First-principles data

amorphous Al47Si35Ti11Ba7 oxide | r2SCAN+rVV10 (remark: a learned potential made the glass) | density 3.046 g/cm³ | Young's modulus 90.4 GPa | mean coordination of the cations 4.57 | mean bond length 1.888 Å | formation energy -3.14 eV/atom
a-Zr$_{0.52}$Sr$_{0.33}$La$_{0.15}$O$_{1.595}$ | r2SCAN+rVV10 (remark: a learned potential made the glass) | density 5.190 g/cm³ | Young's modulus 91.0 GPa | mean coordination of the cations 6.30 | mean bond length 2.329 Å | formation energy -3.55 eV/atom
a-Hf$_{0.76}$Al$_{0.24}$O$_{1.88}$ | r2SCAN+rVV10 (remark: a learned potential made the glass) | density 8.272 g/cm³ | Young's modulus 149 GPa | mean coordination of the cations 6.01 | mean bond length 2.055 Å | formation energy -3.61 eV/atom
a-HfAlBaO$_{x}$N$_{y}$ (Hf:Al:Ba = 57:26:17, O:N = 51:49) | r2SCAN (remark: a learned potential made the glass) | static dielectric constant 16.4
a-HfAlO$_{x}$N$_{y}$ (Hf:Al = 58:42, O:N = 50:50) | r2SCAN with HSE06's shift (remark: a learned potential made the glass) | computed Tauc gap 3.61 eV | refractive index at 633 nm 2.271
a-HfYO$_{x}$N$_{y}$ (Hf:Y = 87:13, O:N = 76:24) | r2SCAN with HSE06's shift (remark: a learned potential made the glass) | computed Tauc gap 3.69 eV | refractive index at 633 nm 2.277
a-Pb$_{0.5}$Hf$_{0.26}$La$_{0.14}$W$_{0.1}$O$_{1.53}$ | r2SCAN with HSE06's shift (remark: a learned potential made the glass) | computed Tauc gap 3.09 eV | refractive index at 633 nm 2.247
a-AlSiO$_{x}$N$_{y}$ (Al:Si = 52:48, O:N = 53:47) | r2SCAN+rVV10 (remark: a learned potential made the glass) | density 2.948 g/cm³ | Young's modulus 164 GPa | mean coordination of the cations 4.18 | mean bond length 1.777 Å | formation energy -2.12 eV/atom
a-Ge$_{0.3}$In$_{0.29}$Sn$_{0.29}$Zn$_{0.12}$O$_{1.735}$ | r2SCAN+rVV10 (remark: a learned potential made the glass) | density 5.888 g/cm³ | Young's modulus 101 GPa | mean coordination of the cations 5.23 | mean bond length 2.019 Å | formation energy -1.74 eV/atom
amorphous Sb51Ge13Se36 | r2SCAN with HSE06's shift (remark: a learned potential made the glass) | refractive index at 1550 nm 4.552
a-Nb$_{0.35}$Si$_{0.07}$Te$_{0.58}$O$_{2.175}$ | r2SCAN (remark: a learned potential made the glass) | static dielectric constant 22.4
a-Hf$_{0.62}$Si$_{0.19}$Mg$_{0.13}$Al$_{0.06}$O$_{1.84}$ | r2SCAN (remark: a learned potential made the glass) | static dielectric constant 14.2
amorphous Ti69La31 oxide | r2SCAN with HSE06's shift (remark: a learned potential made the glass) | computed Tauc gap 4.28 eV | refractive index at 633 nm 2.256
a-Si$_{0.54}$Na$_{0.28}$B$_{0.18}$O$_{1.49}$ | r2SCAN+rVV10 (remark: a learned potential made the glass) | mean bond length 1.858 Å | formation energy -2.75 eV/atom
a-B$_{0.39}$C$_{0.61}$ (3.122 g/cm3) | r2SCAN+rVV10 (remark: a learned potential made the glass) | Young's modulus 628 GPa | mean coordination 4.40 | mean bond length 1.600 Å | formation energy 0.538 eV/atom | pressure 30 GPa
amorphous In78Zn13Sn9 oxide | r2SCAN (remark: a learned potential made the glass) | static dielectric constant 14.9
a-Zr$_{0.36}$Hf$_{0.26}$Nb$_{0.23}$Sr$_{0.15}$O$_{1.965}$ | r2SCAN+rVV10 (remark: a learned potential made the glass) | density 6.089 g/cm³ | Young's modulus 111 GPa | mean coordination of the cations 6.38 | mean bond length 2.170 Å | formation energy -3.45 eV/atom
a-Ge$_{0.32}$Te$_{0.56}$Se$_{0.12}$ | r2SCAN with HSE06's shift (remark: a learned potential made the glass; this method failed a lab check: Tauc gap, between like materials) | computed Tauc gap 0.663 eV
a-Ta$_{0.93}$Zn$_{0.07}$O$_{2.395}$ | r2SCAN with HSE06's shift (remark: a learned potential made the glass) | computed Tauc gap 4.61 eV | refractive index at 633 nm 2.127
a-Si$_{0.48}$Te$_{0.52}$O$_{2}$ | r2SCAN (remark: a learned potential made the glass) | static dielectric constant 11.2
a-Si$_{0.59}$Al$_{0.24}$Ba$_{0.17}$O$_{1.71}$ | r2SCAN (remark: a learned potential made the glass) | static dielectric constant 7.03
amorphous Si76Ba17B7 oxide | r2SCAN+rVV10 (remark: a learned potential made the glass) | density 2.866 g/cm³ | Young's modulus 53.8 GPa | mean coordination of the cations 4.42 | mean bond length 1.920 Å | formation energy -3.02 eV/atom
a-Hf$_{0.52}$Ba$_{0.48}$O$_{1.52}$ | r2SCAN+rVV10 (remark: a learned potential made the glass) | density 7.016 g/cm³ | Young's modulus 67.0 GPa | mean coordination of the cations 6.22 | mean bond length 2.433 Å | formation energy -3.48 eV/atom
a-Hf$_{0.55}$Si$_{0.36}$La$_{0.09}$O$_{1.955}$ | r2SCAN (remark: a learned potential made the glass) | static dielectric constant 12.3